wurtzite Al0.75Sc0.25N with Mg on 18.8% of the cation sites and compensating vacancies on 6.25% of the N sites, stress-free, one quasi-random Al27Sc12Mg9N45 cell by r2SCAN+rVV10 -> mean Z*_⊥(Al), perpendicular to c 2.55 e, mean Z*_zz of Al (z ∥ c) 2.66 e, mean Z*_⊥(Mg), perpendicular to c 1.80 e, mean Z*_zz of Mg (z ∥ c) 2.08 e, mean Z*_⊥(Sc), perpendicular to c 2.95 e, mean Z*_zz of Sc (z ∥ c) 3.47 e
YNi2Ge2 (yttrium nickel germanide) (I4/mmm, #139), r2SCAN-relaxed structure by LAK + Boltzmann transport with a constant mean free path (remark: not checked against measurements) -> orbital MR (B ⊥ I, Bλ = 100 T nm, three-axis average) 0.94 %, orbital MR (B ⊥ I, Bλ = 1000 T nm, three-axis average) 21 %, longitudinal orbital MR (three-axis average, field × mean free path = 100 T nm) 0.46 %, longitudinal orbital MR (three-axis average, field × mean free path = 1000 T nm) 9.6 %
CHCHCO(ads) → CCHCO(ads) + H(ads) on the Rh(111) surface by r2SCAN+rVV10//rev-vdW-DF2 (remark: the same calculation in rev-vdW-DF2 missed its lab check; the slab's lower magnetic state isn't used) -> activation energy (E_a) relative to the adsorbed reactant state 0.50 eV
interstitial Cl in a-InGaZnO4 cooled at a rate of 270 K ps⁻¹, mean over sites, Fermi level at the conduction band minimum, against ½Cl2 by HSE06 hybrid DFT (remark: a learned potential made the glass; not checked against measurements) -> defect formation energy E^f[X^q] for q = -1 -1.05 eV